TiPt3 (I4/mmm)
functional: r²SCAN
formation energy: -0.9 eV/atom

GaN:Mg ([Mg] = 10^16 cm⁻³, growth temperature 1300 °C, anion share 1)
functional: our DFT code (r²SCAN)
Fermi level at 300 K: 0.250 eV
acceptor level: 0.218 eV

solid solution of 35 mol% GaAs in GaP, Be-doped at a level of 10^19.25 cm⁻³, after growth at 1000 °C with anion share 0.45
functional: HSE (33% exact exchange) defect energies in mass action
log10 of the holes per cm³: 19.25
log10 of the compensating charge per cm³: 16.6
supersaturation: -0.246 eV

Ga3InAs4 on +0%-strained GaAs (cation first)
functional: HSE06 with PBE spin-orbit shift and PBE potential alignment
remark: positive if it keeps its carrier in the second material
conduction band offset: -0.245 eV

trigonal CaLi2O2 (P-3m1)
functional: DD-r²SCANH
excess of the least direct gap over the band gap by DD-r2SCANH: 0.42 eV

orthorhombic Ti2LaLiO6 (Cmcm)
functional: r²SCAN
density: 4.91 g/cm³
energy above competing phases: 31 meV/atom
cohesive energy: 6.53 eV/atom

crystal of GaAs with beryllium doping of 10^19.2 per cm³, thermally annealed at 400 °C following 900 °C growth at anion share 0.7 under hydrogen at 10^−1 bar
functional: HSE (33% exact exchange) defect energies in mass action
log10 of the holes per cm³: 19.20
supersaturation: -0.346 eV

hexagonal Ru3ThSi2 (P6/mmm)
functional: r²SCAN+rVV10
formation energy: -0.8 eV/atom

monoclinic GdLiO2 (P21/m)
functional: r²SCAN
volume: 14 Å³/atom

WSe2:Nb ([Nb] = 10^20.6 cm⁻³, growth temperature 1100 °C, anion share 0.6)
functional: HSE06 defect energies with mass action
log10 of the holes per cm³: 20.60
log10 of the solubility per cm³: 21.03
supersaturation: -0.291 eV

hexagonal IrLa2Si3 (20-21) (P6/mmm)
functional: r²SCAN
work function: 3.6 eV

crystal of GeO2 with aluminum doping of 10^15.3 per cm³, thermally annealed at 775 °C following 1300 °C growth at anion share 1 under hydrogen at 10^0 bar
functional: our DFT code (r²SCAN)
remark: hydrogen from H2 or its compound with the anion, whichever gives it the lower chemical potential; an upper limit
log10 of the compensating charge per cm³: 12

monoclinic NbLiOCl4 (001) (C2), atoms: as cut
functional: r²SCAN+rVV10
semilocal ionisation energy: 8.38 eV
semilocal electron affinity: 5.51 eV

tetragonal BiScEu (I4/mmm)
functional: r²SCAN+rVV10
density: 7.61 g/cm³
energy above competing phases: -17 meV/atom
cohesive energy: 3.91 eV/atom
states at Fermi level: 0.65 per eV per atom

cubic PdAsTe (P213)
functional: r²SCAN
calculated band gap: 0.0 eV

Cu: the Cu(111) surface with 1 Cl, 2 O and 1 H added, structure 820a7a
functional: our DFT code (PBEsol)
energy from the start: -0.78 eV

Cs2NbVO6 (P21)
functional: r²SCAN
net magnetic moment: 0.0 μB/atom

tetragonal AlSrNaTeO6 (I-4)
functional: r²SCAN
formation energy: -2.3 eV/atom

hexagonal PtPdSi3 (10-10) (P63mc)
functional: r²SCAN
work function: 4.9 eV

SiH2Cl2
functional: Quantum ESPRESSO (B86bPBE-XDM)
lattice energy: 37.8 kJ/mol
molar volume: 58.8 cm³/mol

hexagonal Zr2LiTe3 (0001) (P63/mmc), alternative termination
functional: r²SCAN+rVV10
surface energy: 0.8 J/m2

ZnTe:Li ([Li] = 10^17.65 cm⁻³, growth temperature 600 °C, anion share 1)
functional: HSE (33% exact exchange) defect energies with mass action
remark: in holes, at the solubility limit
log10 of the doping limit per cm³: 18.94

In2AsP system at a strain level of +0.6 percent
functional: golden rule on k·p from HSE with spin-orbit coupling, exact exchange interpolated by composition
radiative coefficient B: 0.534 10⁻¹⁰ cm³/s

In2O3: In2O3 with 3 O removed, in charge state +2, structure b8d506
functional: our DFT code (PBEsol)
energy from the start: -0.13 eV